DFT results

tetragonal IrRuNi₄Al₆ (space group I4mm) / PBEsol / incompressibility: 191 GPa
AmBi (space group R-3m) / r²SCAN / incompressibility: 42 GPa
tetragonal ordered BaSe₀.₈Te₀.₂ (space group I4/m), lattice parameters set to Sr₅Se₄Te values / r²SCAN / incompressibility: 72 GPa
tetragonal Mg₃HgN₂O (space group P4/mmm) / HSE06 / incompressibility: 129 GPa